MoW2VS8 in Pmm2 by PBE (remark: doubtful: it includes the strain energy of another functional's geometry) → ΔH_mix relative to W₃VS₈ (Pmm2) and Mo₃VS₈ (Pmm2) -2.713 meV per atom